Simulation summary

An O atom (bonded to 2 In, 1 Ga and 1 Zn; 3.15 Å from the defect) at an O vacancy holding one H (charge +1; as H on metal; the missing O was bonded to 3 In; nearest metals In at 2.1 Å, In at 2.2 Å, In at 2.4 Å, In at 3.1 Å and In at 3.2 Å) in amorphous In-Ga-Zn oxide (In:Ga:Zn = 4:2:3) was studied in r2SCAN (remark: such values missed their lab check; a learned potential made the glass; the sign means little, as η is near 1), where its quadrupole coupling C_Q of ¹⁷O equals -2.67 MHz and its field-gradient asymmetry η equals 0.90. Within HISS, an O vacancy near the interface of SiO2 on Si(110) (3.4 Å into the amorphous SiO2 from interface 2, at a site bonded to 2 Si, Fermi level at the VBM of Si, against O2 molecules) (remark: one site in one model; probably a metastable form; not checked against measurements) is found to have a formation energy (charge +1) of 6.41 eV.